Simulation summary

## Mg3BeAl4Si4C9 in Cmcm, #63
LDA results
K0: 172 GPa

## Tl3LuIn2Se6 in C2/m, #12
r²SCAN results
K0: 45 GPa

## SrIr4Al2Si2 in P4/mmm, #123
GGA-PBEsol results
K0: 174 GPa

## Zr5Sb4 in P63/mcm
GGA-PBEsol results
K0: 119 GPa

## LiHg2InS4 in Pmn21, #31
r2SCAN+rVV10 results
K0: 49 GPa

## Mg9MnO10 in Cmmm, #65
r²SCAN results
K0: 165 GPa

## Ag(S8)2(AsF6) in C2/c, #15
r2SCAN+rVV10 results
K0: 14 GPa

## cotunnite HfO2 in Pnma
r²SCAN results
K0: 251 GPa
experiment: bulk modulus = 340 GPa (PbCl2 type)

## Ti9C7Bi2 in P-3m1
r²SCAN results
K0: 166 GPa

## Ti9Ta7N24 in R-3, #148
r²SCAN results
K0: 256 GPa

## Zr3TeO8 in P1, #1
r²SCAN results
K0: 165 GPa

## Li11Ti5O16 in P-1, #2
r²SCAN results
K0: 117 GPa